DFT results

formula; space group; system; theory; remark; result
Fe₆Co; No. 139; -; PBEsol; -; "density of states within about 0.4 eV of the Fermi energy 0.851 states/eV per atom; spin polarization around the Fermi energy 17.20 %; largest local spin magnetic moment μ_spin 2.587 Bohr magnetons"
LiIn2BiS2; I-4m2; -; r2SCAN; -; "density of states within about 0.4 eV of the Fermi energy 0.097 states/eV per atom; polycrystalline shear modulus in the Voigt-Reuss-Hill approximation 15.79 GPa; Hill Young's modulus E_H 41.42 GPa; elastic constant C11 73.79 GPa; elastic constant C12 25.37 GPa; elastic constant C13 30.52 GPa"
In₂TeS; No. 31; (110) slab, 6.3 Å slab; HSE06; doubtful: it includes the strain energy of another functional's geometry; γ_surf 0.1 J m⁻²
SrPd₂Ga; No. 194; -; PBEsol; -; K_0 61 GPa
MnCoGe; P-62m; -; PBEsol+DMFT; -; calculated bandgap 0.0 eV
Zr2MoB6; P6/mmm; -; SevenNet-0 (machine-learned potential); -; "elastic constant C44 94.58 GPa; Hill-averaged Poisson ratio 0.328; speed of sound (longitudinal, polycrystalline) 7.686 km/s; aggregate shear-wave velocity V_S 3.889 km/s; Debye temperature (elastic) 606.3 K"
Co2Sn3; P63/mmc; -; optB86b-vdW; doubtful: it includes the strain energy of another functional's geometry; enthalpy of formation -0.1 eV atom⁻¹
BaCaAuO₂Cl; No. 10; -; r2SCAN+D3(BJ); -; static k value 9
SnGe₂Si₅; No. 121; -; HSE06; -; "calculated maximum gap around the Fermi energy 1.050 eV; calculated E_LUMO − E_HOMO 1.050 eV"
Y₅CS₅; No. 12; (100) slab, 11.5 Å slab; r2SCAN; -; γ_surf 1.4 J m⁻²
Sc2PdSi2; P4/mbm; -; PET-OMAD-S (machine-learned potential); -; volume 17 A^3/atom
Pt5Al; C2/m; (100) surface, 17.2 Å film; PBEsol; -; γ_surf 1.9 J m⁻²
Mg₈PdAu₂; No. 71; -; v2-sregTM; -; density of states within about 0.4 eV of the Fermi energy 0.339 states/eV per atom
ScTiNi₂; No. 123; (110) slab, 4.3 Å slab; MACE-MPA-0 (machine-learned potential); -; γ_surf 1.2 J m⁻²
Ti₆In₂N; No. 164; (101̄0) slab, 20.4 Å slab; r2SCAN; -; WF 4.2 eV
L12 TiCo₃; No. 221; point defect Au_Co, substituted fraction x = 1/24; r2SCAN; doubtful; substitution energy 0.2 eV
TiS₂I₂; -; point defect Cl_S (site 1 of 2) in a sheet, substituted fraction x = 1/12; optPBE-vdW; -; "total spin magnetic moment of the cell 1 Bohr magnetons; largest local spin magnetic moment μ_spin 0.326 Bohr magnetons"
MnAlSi; No. 62; neutral point defect V_Al, periodic cell with 24 atoms; PBEsol+DMFT; -; "maximum long-time d-shell magnetic moment in the paramagnetic phase 0.923 Bohr magnetons; largest unscreened (instantaneous) d-shell local moment 2.048 Bohr magnetons"
D03-ordered Fe₃Al; -; point defect Ta_Fe (next to 8 Fe), substituted fraction x = 1/24; r2SCAN; -; substitution energy 0.4 eV
Mo₂VS₃Se₃; No. 8; two-dimensional structure, 1-layer-thick film; r2SCAN+D3(BJ); -; enthalpy of formation -0.8 eV atom⁻¹
Fe₂PtPdNi₂; No. 123; (110) slab, 7.4 Å slab; PBEsol; -; net spin moment 1.3 μ_B/atom
CsTlTeSe₂; No. 12; (001) slab, 9.0 Å slab; r2SCAN; doubtful; WF 3.5 eV
ZrTaAg; No. 129; -; PET-OMat-S (machine-learned potential); -; "polycrystalline shear modulus in the Voigt-Reuss-Hill approximation 49.11 GPa; Hill Young's modulus E_H 129.7 GPa; elastic constant C11 167.8 GPa; elastic constant C12 95.57 GPa; elastic constant C13 98.69 GPa; elastic constant C33 161.0 GPa"
Rb₆TeSe₅; No. 157; -; vdW-DF2; -; orientationally averaged effective hole mass (harmonic average) 1.865 m_e
CsRb₄F₅; No. 12; -; HSE06; -; volume 24 A^3/atom
MgY3Ir2RhZn2; Amm2; -; SG4; -; density of states within about 0.2 eV of the Fermi energy 0.530 states/eV per atom
Hf4VGa3; I4/mcm; (101) surface, 11.6 Å film; r2SCAN; -; γ_surf 2.0 J m⁻²
NaSrBO3; P21/c; Mg substituting for Na, 1 in 8; PBEsol; -; "calculated maximum gap around the Fermi energy 3.676 eV; calculated E_LUMO − E_HOMO 0.000 eV"
Cd₃ZnS₃Te; No. 8; (010) slab, 8.3 Å slab; PET-MAD-S 1.6 (machine-learned potential); -; γ_surf 0.3 J m⁻²
GaAlSe₃; No. 9; -; PET-OMat-S (machine-learned potential); -; enthalpy of formation -0.7 eV atom⁻¹
CrRh₂; No. 194; (0001) slab, 19.1 Å slab; PBEsol; -; γ_surf 1.7 J m⁻²
IrAsTe; No. 31; neutral point defect V_Ir, periodic cell with 24 atoms; HSE06; -; calculated E_LUMO − E_HOMO 0.000 eV